{"formula": "CdSbSe2Cl", "sg": "C2/m", "xc": "r2SCAN+D3(BJ)-ATM", "mean electron effective mass [m_e]": 0.28}